{"formula": "H2* → 2 H* on hfac-precovered Rh(211) (2.2 hfac nm⁻²)", "case": "1.78 nm² cell, hfac: hexafluoroacetylacetonate", "xc": "harmonic transition-state theory on rev-vdW-DF2", "remark": "this method missed its lab check on clean surfaces' barriers; the layer rearranges into a lower form than its reference; the search may have missed a lower arrangement of the layer", "log10(k_rev/s⁻¹) at 300 °C, per site at unit coverages": 8.0}